Computed values

formula; symmetry; case; functional; result
NbOBr₂; No. 2; gap: HSE06, wavelength: 589, thickness: 500; r2SCAN; computed Kane energy E_P of the lowest direct interband transition 0.05 eV
Na₂ZnSe₂; No. 72; -; r2SCAN+rVV10; computed Kane energy E_P of the lowest direct interband transition 6.50 eV
Ag₂ZnP₂O₇; No. 136; -; r2SCAN; computed Kane energy E_P of the lowest direct interband transition 0.00 eV
Ag₂SnBr₆; No. 8; -; r2SCAN+rVV10; "computed Kane energy E_P of the lowest direct interband transition 0.10 eV; computed energy of the absorption threshold above the fundamental gap 0.37 eV"
SnSe₂; No. 137; -; r2SCAN+rVV10; "computed Kane energy E_P of the lowest direct interband transition 2.43 eV; computed energy of the absorption threshold above the fundamental gap 0.17 eV"
SrSbO₃; No. 14; -; r2SCAN; computed Kane energy E_P of the lowest direct interband transition 2.37 eV
Cs2PdS2; Immm; -; r2SCAN+rVV10; computed Kane energy E_P of the lowest direct interband transition 0.00 eV
AcSeBr; No. 14; -; r2SCAN; computed Kane energy E_P of the lowest direct interband transition 0.51 eV
Cu₂MoSe₄; No. 121; -; r2SCAN+rVV10; computed Kane energy E_P of the lowest direct interband transition 0.38 eV
Sr₂SiP₄; No. 122; -; r2SCAN+rVV10; computed Kane energy E_P of the lowest direct interband transition 0.00 eV
WSi₂P₄; No. 194; -; r2SCAN+rVV10; computed Kane energy E_P of the lowest direct interband transition 2.56 eV
RbNaSe₂; No. 194; -; r2SCAN+rVV10; computed Kane energy E_P of the lowest direct interband transition 0.57 eV